Simulation summary

Hf26Nb2Mo4C19N13 (Pmmm); DFT (r2SCAN); K0 264 GPa
TlHgInTe4 (I-4); r2SCAN+rVV10; K0 28 GPa
Ni4Be2Zn2Si (I4mm); DFT (r2SCAN); K0 173 GPa
Y3Ga3Ir2O12 (Ia-3d); DFT (r2SCAN); K0 181 GPa
La3Si2 (P4/mbm); DFT (r2SCAN); K0 58 GPa
BiRhO3 (Cmcm); DFT (r2SCAN); K0 152 GPa
Lu2VO4(AsO4) (I-4m2); r2SCAN+rVV10; K0 156 GPa
BaCoIrAs2 (P4/nmm); DFT (r2SCAN); K0 86 GPa
Mg2TeSe (P-4m2); r2SCAN+rVV10; K0 44 GPa
Cu5CdSi8O20(OH)4 (P-1); r2SCAN+U+rVV10; K0 63 GPa
DyTm3O6 (Ibca); DFT (r2SCAN); K0 163 GPa
Cs2Mg2RhSb3O12 (P-1); DFT (r2SCAN); K0 76 GPa
ordered ThTe0.5Se0.5 (R-3m); r2SCAN+rVV10; K0 92 GPa
Li2Fe3Ni18B6 (R-3m); DFT (r2SCAN); K0 206 GPa
GeIr2O6 (P42/mnm); DFT (r2SCAN); K0 279 GPa
Li3AlN2 (Ia-3); r2SCAN+rVV10; K0 114 GPa